Simulation summary

With HSE06, we obtain for MgYNi2Ga2 (space group C2/m) a calculated VBM–CBM gap of 0.00 eV.
Calculations on Sn2GeSiO8 (space group Cmm2) with HISS yield a calculated VBM–CBM gap of 4.70 eV.
With HSE06, we obtain for ScCuSi (space group P63/mmc) (-1.6% biaxial strain in the (0001) plane) a calculated VBM–CBM gap of 0.00 eV.
Calculations on La4Se3SCl4 (space group Pm) (+2.4% biaxial strain in the (001) plane, other dimensions held) with PBEsol yield a calculated VBM–CBM gap of 1.28 eV.